Computed values

| crystal | space group | case | method | remark | result |
|---|---|---|---|---|---|
| rhodium aluminide | Pm-3m | I at a vacancy trap on the Rh sublattice, I with 8 Al and 6 Rh neighbors | r²SCAN | - | Bader charge on I -0.98 e; V_Bader(I) 23.2 Å³ |
| bare monoclinic ZrO2(-111) | - | I atom (bonded to Si, and to Zr of the surface) of intact adsorbed SiH2I2, coverage 0.75 per nm² | r2SCAN on r2SCAN+rVV10 geometries | partly dissociated, with a bond stretched by over 18%; at best metastable, as a reacted form is lower | ground-state Bader charge of I -0.60 e; final-state partial charge on I from Bader analysis, including the charge of the core hole 0.09 e; ΔN_Bader of the adsorbate (core-hole state minus ground state, overestimates charge transfer) 0.18 |
| cobalt monosilicide | P2_13 | I at a vacancy trap on the Si sublattice, I with 7 Co and 6 Si neighbors | r²SCAN | - | Bader charge on I -0.03 e; V_Bader(I) 16.2 Å³ |